Computed values

Within GGA-PBEsol, the orthorhombic perovskite SrHfO₃(100) surface (Pnma, No. 62) (5.8 Å thick film) is found to have a conduction band minimum below the vacuum level of 1.74 eV.

A neutral Ti-on-Hf antisite in HfTiC2 (R-3m) (28-atom cell) was studied in rSCAN, where its average DOS within approximately ±0.4 eV of the Fermi level equals 0.143 states/eV per atom.